When TiCoLiBr6 [C2] is calculated with r2SCAN+U, the computed minimum direct energy gap is 1.69 eV.

When Nb2S5 [P21/m] is calculated with r2SCAN, the relative contribution of sulfur p orbitals to the density of states at the Fermi energy is 29 %.

We ran r2SCAN on TiPtBe2 [Fm-3m] and found that its formation energy is -0.6 eV per atom.

When Mn2OSe [P-4m2] is calculated with r2SCAN+rVV10, the max. AM spin splitting is 0.88 eV, the average AM spin splitting is 0.258 eV and the stabilization energy of the best altermagnetic state over the best non-altermagnetic state is 22.6 meV per magnetic atom.

When MnCo3N [Pm-3m] is calculated with PBE, the D_calc is 7.68 g/cc, the E_hull (compound itself excluded from the hull) is 83 meV atom⁻¹, the E_coh is 4.88 eV per atom and the electronic density of states at the Fermi level N(E_F) is 0.42 per eV per atom.

We ran r2SCAN on SnZnY [P63/mmc] and found that its incompressibility is 71 GPa.

When V2Sr2BaO8 [R-3m] is calculated with r2SCAN, the average volume per atom is 15 Å3/atom.

We ran r2SCAN+rVV10 on UNTe [P4/nmm] and found that its ferromagnetic stabilization energy relative to the lowest competing magnetic order is 21 meV per magnetic atom.

When Ta3NiS6 [P6322] is calculated with r2SCANh, the net spin moment is 0.1 μB per atom.

We ran r2SCAN+rVV10 on vacancy-ordered double perovskite potassium hexachlorohafnate and found that its computed band gap is 4.4 eV.

We ran r2SCAN+U on Pd3NiAg4F12 [R3] and found that its D_calc is 6.28 g/cc.

We ran HSE06 on Sr2BC3N3 [Cm] and found that its formation energy is -0.3 eV per atom.

When Ru3ReTa4 [Im-3m] is calculated with PBE, the incompressibility is 260 GPa.

When PdIF [Pc] is calculated with HSE06, the computed band gap is 1.1 eV.

We ran PBEsol+DMFT at 600 K with a fixed double counting on Sr3YV2O8 [P4mm] (double counting: fixed, kelvin: 600) and found that its magnetic-ion character at the poorer band edge in DMFT, set to 0 if gapless or if a wide band determines the gap is 0.0 %.

We ran PBE on Pb2CdF6 [P21/c] and found that its average volume per atom is 17 Å3/atom.

We ran DD-r2SCANH on monoclinic lithium metavanadate and found that its lowest direct band-to-band transition energy minus band gap in DD-r2SCANH is 0.13 eV.

We ran PBEsol on Sn3Ti2Zr3C [P63/mcm] and found that its formation energy is -0.7 eV per atom.

When CoFeO5As [C2/c] is calculated with r2SCAN, the computed minimum direct energy gap is 0.91 eV.

We ran r2SCAN on RhYB4 [Cmmm] and found that its average volume per atom is 10 Å3/atom.

When ScCsS2 [R-3m] is calculated with PBE, the formation energy is -1.7 eV per atom.

When Rb2CaCuF6 [P4/mmm] is calculated with r2SCAN (remark: the magnetic order is undecided), the largest local moment is 0.80 μB, the saturation magnetisation μ_0M_s is 0.00 T and the ferromagnetic stabilization energy relative to the lowest competing magnetic order is 0.0 meV per magnetic atom.

We ran r2SCAN on CoNiAg2O4 [P2/m] and found that its largest local moment is 1.01 μB, its saturation magnetisation μ_0M_s is 0.13 T, its magnitude of the spin polarisation P at the Fermi energy is 100 % and its ferromagnetic stabilization energy relative to the lowest competing magnetic order is 12 meV per magnetic atom.

We ran r2SCAN+rVV10 on lithium superoxide [R-3m] (remark: the magnetic order is undecided) and found that its largest local moment is 0.32 μB, its saturation magnetisation μ_0M_s is 0.00 T, its magnitude of the spin polarisation P at the Fermi energy is 0.0 % and its ferromagnetic stabilization energy relative to the lowest competing magnetic order is -3 meV per magnetic atom.